Compound; Symmetry; Functional; Theoretical max. energy gap near EF [eV]; Theoretical electronic gap between occupied and empty levels [eV]
TiMnPtAl; F-43m; DD-r²SCANH; 0.676; 0.676